formula	symmetry	case	theory	remark	result
amorphous SiBCN with 8 at.% H (Si28B24N54C8H10 model)	-	one He atom, at one cell's lowest site, centred 3.25 Å from the nearest atom of the undisturbed glass, closest contact He to N 3.25 Å	r2SCAN+rVV10	not checked against measurements; the glass is a bond-switching model	solution energy (from the free gas, negative if bound) -0.04 eV; zero-point correction to the solution energy 0.02 eV
orthorhombic TiSi2	No. 70	O at a vacancy trap on the Si sublattice, O next to 1 Si and 2 Ti, including the vacancy's formation, O taken from O2 gas, removed Si referred to the pure element	r2SCAN+rVV10 on rescaled r2SCAN geometries	not checked against measurements	solution energy (without zero-point energy) -0.58 eV; solution energy (with zero-point energy from r2SCAN) -0.55 eV